Ce₂Rh₃Si₅ (Ibam, orthorhombic) by r2SCAN => formation energy per atom -1.01 eV atom⁻¹
MgNiO₈W₂ (P1, triclinic) by r2SCAN+U => formation energy per atom -2.22 eV atom⁻¹
CaCoP (C2/m, monoclinic) by r2SCAN => formation energy per atom -0.77 eV atom⁻¹
NaSbTeSe (R3m) by r2SCAN+rVV10 => formation energy per atom -0.63 eV atom⁻¹
Pt₃Rh₂V (Fddd, orthorhombic) by r2SCAN => formation energy per atom -0.33 eV atom⁻¹
H₂O₈P₂Zr (I4₁cd, tetragonal) by r2SCAN => formation energy per atom -2.44 eV atom⁻¹; vs lab value: H2O8P2Zr (phase not stated): formation enthalpy = -3167.9 kJ/mol (298 K)
CoHf₂Zr (Cmcm, orthorhombic) by r2SCAN => formation energy per atom -0.15 eV atom⁻¹
IK₅O₆ (C2/m, monoclinic) by r2SCAN => formation energy per atom -1.37 eV atom⁻¹
La2Au4Ga3Bi (P-4m2) by r2SCAN => formation energy per atom -0.67 eV atom⁻¹
IrRuV₂ (Immm, orthorhombic) by r2SCAN => formation energy per atom -0.47 eV atom⁻¹
EuInN (P4/nmm, tetragonal) by r2SCAN => formation energy per atom -0.78 eV atom⁻¹
Ag₃Al₃Sr (P2₁/m, monoclinic) by r2SCAN => formation energy per atom -0.16 eV atom⁻¹